{"compound": "free-standing (101) slab of polar orthorhombic (Pca21) ZrO2 with 8 cation layers", "system": "polar axis c, with 5 H2O taken up on each face per 37 Å² cell", "method": "r2SCAN+rVV10", "remark": "not checked against measurements; it may have no barrier to the lower form; only metastable", "avg. bond length (cation layer no. 7 from the +P surface) [angstrom]": 2.143, "avg. bond length (cation layer no. 8 from the +P surface) [angstrom]": 2.143}
{"compound": "free-standing (011) slab of polar orthorhombic (Pca21) Hf0.5Zr0.5O2 with 12 cation layers", "system": "polar axis c, Hf and Zr in alternate planes, 1×2 cell, with 1 × (O²⁻ added on the positive face and O²⁻ taken off on the negative face) per 75 Å² cell", "method": "r2SCAN+rVV10", "remark": "not checked against measurements", "avg. bond length (cation layer no. 7 from the +P surface) [angstrom]": 2.140, "avg. bond length (cation layer no. 8 from the +P surface) [angstrom]": 2.140, "avg. bond length (cation layer no. 9 from the +P surface) [angstrom]": 2.139, "avg. bond length (cation layer no. 10 from the +P surface) [angstrom]": 2.135, "avg. bond length (cation layer no. 11 from the +P surface) [angstrom]": 2.130, "avg. bond length (cation layer no. 12 from the +P surface) [angstrom]": 2.065}
{"compound": "free-standing (001) slab of polar orthorhombic (Pca21) HfO2 with 8 cation layers", "system": "polar axis c, with 2 × (O replaced by 2 F) on each face per 26 Å² cell, faces named by its polarization as cut", "method": "r2SCAN+rVV10", "remark": "not checked against measurements; the film left that phase as it relaxed, and what it became depends on the search", "avg. bond length (cation layer no. 7 from the +P surface) [angstrom]": 2.111, "avg. bond length (cation layer no. 8 from the +P surface) [angstrom]": 2.077}